Task: estimate the r2SCAN+rVV10 result for NaCl-type ZnO with 4.17% Na and 4.17% In substitution on the cation sublattice (cell and ions relaxed to zero stress, single Zn₄₄Na₂In₂O₄₈ SQS cell).
Answer: volume per cation site 19.61 Å³

Q: What does HSE06 on r2SCAN+rVV10 geometries give for a free-standing (110) film of 8 cation layers cut from cubic (fluorite, Fm-3m) CeO2 (at +2% biaxial strain, bare) (remark: not checked against measurements)?
A: The surface energy (mean of both faces, relative to the equally strained crystal) is 1.17 J/m², the energy relative to the bulk cubic (fluorite, Fm-3m) phase without strain is 441.1 meV per cation, the energy of the equally strained crystal that it was cut from relative to the bulk cubic (fluorite, Fm-3m) phase without strain is 45.8 meV per cation and the magnitude of the difference between its faces' vacuum levels is 0.00 eV.

Task: estimate the r2SCAN with semicore states result for an In atom (bonded to 4 O at 2.04 to 2.11 Å) in amorphous indium-gallium oxide (1:1 In:Ga) (pristine structure from quench run 7) (remark: such values missed their lab check, which had only other elements; a learned potential made the glass).
Answer: quadrupole coupling C_Q of ¹¹⁵In -356 MHz

Task: estimate the ωB97X-D3(BJ) result for the activated complex in the gas-phase addition reaction between MoO₂Cl₂ and HF that gives MoO(OH)Cl₂F (singlet pathway).
Answer: magnitude of the imaginary frequency 906 cm-1 and total Hirshfeld charge on the first reactant's atoms 0.16 e

Q: What does PBEsol give for the band of the scissor of NH2 bonded to Si (3 modes per cell) at the reacting site before the step N-H* + SiPh(OMe)3 → N-SiPh(OMe)2* + MeOH on β-Si₃N₄(0001) surface terminated with 6.0 NH₂ and 6.0 NH per nm² (1.5 nm² per periodic cell) (remark: not checked against measurements; rough, from few k-points)?
A: The infrared intensity (per cell, summed over both in-plane directions) is 29 km/mol.

Q: What does PBEsol on r2SCAN geometries give for the recoil ejection of H2O from the surface of a-Al₂O₃ with OH (reconstructed) + 5.4 HF nm⁻² (non-covalently held H₂O, kicked as one body along the outward surface normal, O depth 0.96 Å from the topmost atom, 1.11 nm² cell, 0 K) (remark: not checked against measurements; a learned potential made the glass)?
A: The frozen-atom removal energy (to take neutral H2O far away with every atom frozen) is 1.25 eV.

Q: What does HSE06 on r2SCAN geometries give for Ge substituting for As at the Ga core of a 30° Shockley partial in gallium arsenide [F4̄3m] (Burgers vector 1/6⟨112⟩, line along ⟨110⟩, glide plane (111), core structure: glide set, with its core atoms paired along the line, one defect per 16.0 Å of line) (remark: not checked against measurements; includes the potential of a charged line, which depends on the cell)?
A: The transition level above the bulk valence band (+1/-1, at the core) is 0.68 eV.

Task: estimate the PBEsol ΔSCF on r2SCAN+rVV10 geometries result for a surface Ta atom (bonded to H and 10 Ta, and to Si of the adsorbate; 0.1 Å above the adsorbate-free surface's top heavy atom; one of 2 alike) beside the adsorbed product of the step SiH2Cl2 → SiH2Cl* + Cl* on clean (110) surface of tantalum (surface concentration Γ = 0.81 nm⁻²) (remark: its lab check passed, but had no case like this; the product may have lower forms).
Answer: core-level Ta 4f7/2 binding energy (from the Fermi level, calibrated to one measured line) 21.82 eV and core-level Ta 4f7/2 binding-energy shift (relative to the substrate's own line) 0.25 eV